Calculated properties

formula; system; functional; remark; result
aqueous cleavage of the Si-H bond of Si-H at a corner of a ten-atom cage cut from silicon and capped with H, as on a (111) face (a cluster model of silicon) by F⁻ with NH4⁺; associative mechanism, 3 additional explicit waters, preformed etchant complex at 1 mol/L; PBE0-D3(BJ)/SMD//B3LYP-D4; "this method missed its lab check; the change with temperature is unreliable"; log10 of the Eyring rate constant per bond (s⁻¹) at 80 °C and 1 M preassociated etchant -7.1
the aqueous oxidation of the Si-B bond of SiF3-BH3⁻ (a cluster model of boron-doped silicon) by peracetic acid; 3 further explicit waters, etchant at 1 mol/L, multistep oxidation; ωB97M-V/C-PCM//B3LYP-D4; "this method missed its lab check; the change with temperature is unreliable"; per-bond log10 TST rate (rate in s⁻¹) for 1 M etchant at T = 80 °C -7.3
Si-Si bond oxidation by H2O2 in water (silicon cluster model SiH(SiH3)2-SiH3); stepwise oxidation mechanism, 4 additional explicit waters, etchant concentration 1 mol/L; r2SCAN-D4/SMD//B3LYP-D4; "this method missed its lab check; the change with temperature is unreliable"; per-bond log10 TST rate (rate in s⁻¹) for 1 M etchant at T = 80 °C -2.4
the aqueous cleavage of the B-O bond of B(OH)2-OSi(OH)3 (a cluster model of borosilicate glass) by HF; 6 further explicit waters, etchant at 1 mol/L, associative path; PBE0-D3(BJ)/SMD//B3LYP-D4; "this method missed its lab check; the change with temperature is unreliable"; per-bond log10 TST rate (rate in s⁻¹) for 1 M etchant at T = 80 °C 4.6
NH2O⁻ attack on SiH2(GeH3)–H (molecular model of SiGe) in water with rupture of the Si–H bond; microsolvated by 3 extra waters, 1 mol/L etchant, associative route; PBE0-D3(BJ)/SMD//B3LYP-D4; "this method missed its lab check; the change with temperature is unreliable"; per-bond log10 TST rate (rate in s⁻¹) for 1 M etchant at T = 80 °C 1.2
the aqueous cleavage of the Si-N bond of Si(NH2)3-NH2 (a cluster model of silicon nitride) by F⁻; no further explicit waters, etchant at 1 mol/L, associative path; DLPNO-CCSD(T)/CBS//B3LYP-D4 plus ωB97M-V/SMD solvation; "this method missed its lab check; the change with temperature is unreliable; with so few waters the barrier may be far off; ωB97M-V's Si-N barriers are far below those from measured etch rates"; per-bond log10 TST rate (rate in s⁻¹) for 1 M etchant at T = 80 °C -1.9
the aqueous cleavage of the Y-O bond of Y(OH)2(H2O)-OSi(OH)3 (a cluster model of a silicate of Y) by H2O2 (keeping its O-O bond); 3 further explicit waters, etchant at 1 mol/L, a path on which the metal first binds the new group; PBE0-D3(BJ)/SMD//B3LYP-D4; "this method missed its lab check; the change with temperature is unreliable; the metal has fewer neighbors than in many solids, so may react far more easily than its film; the metal may hold too few waters; ωB97M-V's barriers on metals are below measured ones; forms with a further bridge, which can be much lower, were left out"; per-bond log10 TST rate (rate in s⁻¹) for 1 M etchant at T = 80 °C 7.6
aqueous cleavage of the Ge-Ge bond of GeH2-Ge on an edge of a ten-atom cage cut from germanium and capped with H, as on a (100) face (a cluster model of germanium) by OH⁻; reactants plus 3 explicit H2O, etchant conc. 1 M, direct non-adduct route; r2SCAN-D4/SMD//B3LYP-D4; "this method missed its lab check; the change with temperature is unreliable; ωB97M-V's barriers for Ge and SiGe are far above those from measured etch rates"; per-bond log10 TST rate (rate in s⁻¹) for 1 M etchant at T = 80 °C -3.1
the aqueous cleavage of the In-N bond of In(OH)F(H2O)-NHIn(OH)2(H2O) (a cluster model of InN) by H3PO4; 3 further explicit waters, etchant at 1 mol/L, a path on which the metal first binds the new group; LC-ωPBE-D3(BJ)/SMD//B3LYP-D4; "this method missed its lab check; the change with temperature is unreliable; the metal has fewer neighbors than in many solids, so may react far more easily than its film; the metal may hold too few waters; ωB97M-V's barriers on metals are below measured ones; forms with a further bridge, which can be much lower, were left out"; "per-bond log10 TST rate (rate in s⁻¹) for 1 M etchant at T = 80 °C 1.1; per-bond log10 TST rate (rate in s⁻¹) for 1 M etchant at T = 160 °C 3.0"
the aqueous cleavage of the Ti-O bond of Ti(OH)3-OTi(OH)3 (a cluster model of TiO2) by HF2⁻; 6 further explicit waters, etchant at 1 mol/L, a path on which the metal first binds the new group; PBE0-D3(BJ)/SMD//B3LYP-D4; "this method missed its lab check; the change with temperature is unreliable; a lower path may exist; the metal has fewer neighbors than in many solids, so may react far more easily than its film; the metal may hold too few waters; ωB97M-V's barriers on metals are below measured ones; forms with a further bridge, which can be much lower, were left out"; per-bond log10 TST rate (rate in s⁻¹) for 1 M etchant at T = 80 °C 7.0
the aqueous cleavage of the Si-N bond of Si(NH2)3-NH2 (a cluster model of silicon nitride) by HF2⁻; 2 further explicit waters, etchant at 1 mol/L, associative path; LC-ωPBE-D3(BJ)/SMD//B3LYP-D4; "this method missed its lab check; the change with temperature is unreliable; ωB97M-V's Si-N barriers are far below those from measured etch rates"; per-bond log10 TST rate (rate in s⁻¹) for 1 M etchant at T = 80 °C 5.1
HF-mediated Ge–Si bond scission in the SiGe model cluster GeH2(SiH3)-SiH3 in water; reactants plus 4 explicit H2O, etchant conc. 1 M, direct non-adduct route; PBE0-D3(BJ)/SMD//B3LYP-D4; "this method missed its lab check; the change with temperature is unreliable; ωB97M-V's barriers for Ge and SiGe are far above those from measured etch rates"; per-bond log10 TST rate (rate in s⁻¹) for 1 M etchant at T = 80 °C -14.0
the aqueous cleavage of the Si-Si bond of SiH(SiH3)F-SiH3 (a cluster model of silicon) by acid hydrolysis with H3O⁺; 3 further explicit waters, etchant at 1 mol/L, associative path; PBE0-D3(BJ)/SMD//B3LYP-D4; "this method missed its lab check; the change with temperature is unreliable; probably too high, as the hydronium must stay beside the bond"; "per-bond log10 TST rate (rate in s⁻¹) for 1 M etchant at T = 80 °C -11.6; per-bond log10 TST rate (rate in s⁻¹) for 1 M etchant at T = 160 °C -9.1"
the aqueous cleavage of the Si-O bond of Si(CH3)2(OH)-OSiH3 (a cluster model of a low-k organosilicate) by H2F3⁻; 3 further explicit waters, etchant at 1 mol/L, associative path; PBE0-D3(BJ)/SMD//B3LYP-D4; "this method missed its lab check; the change with temperature is unreliable"; per-bond log10 TST rate (rate in s⁻¹) for 1 M etchant at T = 80 °C -0.3
Si-N bond breaking by H2O (H3PO4-assisted, aqueous, Si3N4 cluster model Si(NH2)2F-NH2); microsolvated by 3 extra waters, 1 mol/L etchant, associative route; PBE0-D3(BJ)/SMD//B3LYP-D4; "this method missed its lab check; the change with temperature is unreliable; another of the molecules may react from a side branch more easily; ωB97M-V's Si-N barriers are far below those from measured etch rates"; "per-bond log10 TST rate (rate in s⁻¹) for 1 M etchant at T = 80 °C 5.2; per-bond log10 TST rate (rate in s⁻¹) for 1 M etchant at T = 160 °C 6.5"
the aqueous oxidation of the Si-Si bond of SiH(OSiH3)(SiH3)-SiH3 (a cluster model of silicon's native oxide) by peracetic acid with HF; 3 further explicit waters, etchant at 1 mol/L, its parts already together, multistep oxidation; PBE0-D3(BJ)/SMD//B3LYP-D4; "this method missed its lab check; the change with temperature is unreliable"; log10 of the Eyring rate constant per bond (s⁻¹) at 80 °C and 1 M preassociated etchant -1.0
aqueous cleavage of the Ge-H bond of GeH3-H by F⁻ with NH4⁺; extra explicit H2O: 3, etchant: 1 mol/L, preassociated, pathway: direct, no adduct; PBE0-D3(BJ)/SMD//B3LYP-D4; "this method missed its lab check; the change with temperature is unreliable; ωB97M-V's barriers for Ge and SiGe are far above those from measured etch rates"; log10 of the Eyring rate constant per bond (s⁻¹) at 80 °C and 1 M preassociated etchant -9.1
aqueous cleavage of the Si-O bond of Si(CH3)2-O in the ring Si(CH3)2O(SiH2O)3 (a cluster model of a low-k organosilicate) by HF with H3O⁺; extra explicit H2O: 3, etchant: 1 mol/L, preassociated, pathway: direct, no adduct; PBE0-D3(BJ)/SMD//B3LYP-D4; "this method missed its lab check; the change with temperature is unreliable"; log10 of the Eyring rate constant per bond (s⁻¹) at 80 °C and 1 M preassociated etchant -2.5
aqueous cleavage of the Si-C bond of Si(OH)2-CH2 in the ring Si(OH)2CH2(SiH2CH2) (a cluster model of SiC or SiCO) by OH⁻; microsolvated by 3 extra waters, 1 mol/L etchant, associative route; ωB97M-V/C-PCM//B3LYP-D4; "this method missed its lab check; the change with temperature is unreliable"; per-bond log10 TST rate (rate in s⁻¹) for 1 M etchant at T = 80 °C 5.4
HF-mediated In–O bond scission in the In2O3 model cluster In(OH)2(H2O)-OIn(OH)2(H2O) in water; with 3 extra explicit water molecules and 1 M etchant, route where the new group first attaches to the metal; LC-ωPBE-D3(BJ)/SMD//B3LYP-D4; "this method missed its lab check; the change with temperature is unreliable; the metal has fewer neighbors than in many solids, so may react far more easily than its film; the metal may hold too few waters; ωB97M-V's barriers on metals are below measured ones; forms with a further bridge, which can be much lower, were left out"; per-bond log10 TST rate (rate in s⁻¹) for 1 M etchant at T = 80 °C 7.4
acid hydrolysis with H3O⁺ of the Si–H bond of Si(SiH3)F2–H, a Si cluster model, in water; microsolvated by 3 extra waters, 1 mol/L etchant, associative route; r2SCAN-D4/SMD//B3LYP-D4; "this method missed its lab check; the change with temperature is unreliable; probably too high, as the hydronium must stay beside the bond"; "per-bond log10 TST rate (rate in s⁻¹) for 1 M etchant at T = 80 °C -0.3; per-bond log10 TST rate (rate in s⁻¹) for 1 M etchant at T = 160 °C 0.2"
aqueous cleavage of the Si-Si bond of SiH(OSiH3)2-SiH3 (a cluster model of silicon's native oxide) by water (helped by H3PO4); microsolvated by 3 extra waters, 1 mol/L etchant, associative route; LC-ωPBE-D3(BJ)/SMD//B3LYP-D4; "this method missed its lab check; the change with temperature is unreliable"; "per-bond log10 TST rate (rate in s⁻¹) for 1 M etchant at T = 80 °C -6.5; per-bond log10 TST rate (rate in s⁻¹) for 1 M etchant at T = 160 °C -4.9"
Si-Si bond oxidation by H2O2 in water (silicon cluster model SiH2(SiH3)-SiH3); concerted (one-step) oxidation with 1 M etchant and no further explicit water molecules; PBE0-D3(BJ)/SMD//B3LYP-D4; "this method missed its lab check; the change with temperature is unreliable; another saddle is lower in this method"; per-bond log10 TST rate (rate in s⁻¹) for 1 M etchant at T = 80 °C -12.4
aqueous cleavage of the Si-B bond of SiH2(OH)-BH3⁻ (a cluster model of boron-doped silicon) by F⁻ with NH4⁺; extra explicit H2O: 3, etchant: 1 mol/L, preassociated, pathway: direct, no adduct; r2SCAN-D4/SMD//B3LYP-D4; "this method missed its lab check; the change with temperature is unreliable"; log10 of the Eyring rate constant per bond (s⁻¹) at 80 °C and 1 M preassociated etchant -4.7